Computed values

With DFT-PBEsol, we obtain for orthorhombic TiV2Mo9 in Immm, no. 71 a bulk modulus K of 254 GPa.
Calculations on rhombohedral GaBP2 in R3m, no. 160 with PET-OMAD-S+D3(BJ) (machine-learned potential) yield a bulk modulus K of 113 GPa.
Calculations on orthorhombic ordered In0.5Al0.5P0.75Sb0.25 in Amm2, no. 38 with PET-OMat-S (machine-learned potential) yield a bulk modulus K of 60 GPa.
Calculations on rhombohedral In2Al5As4Bi3 in R3m, no. 160 with DFT-PBEsol yield a bulk modulus K of 52 GPa.